lithium thiophosphate (Li₃PS₄) (space group No. 121), in the Li₃PSe₄ lattice / GGA-PBEsol (remark: without LO-TO splitting) / highest-frequency Γ mode without LO–TO splitting 501 cm^-1
B₄N₃As (space group No. 156), (0001) in-plane biaxial strain of -1.2% / r²SCAN / a-axis lattice constant 2.704 Å / density 4.492 g/cm^3 / average nearest-neighbor distance 1.614 Å
SnCu₈Si (space group No. 83) / optPBE-vdW / heat of formation 0.0 eV/atom
SrTe₂ (space group No. 15) / GGA-PBEsol / volume per atom 35 Å³/atom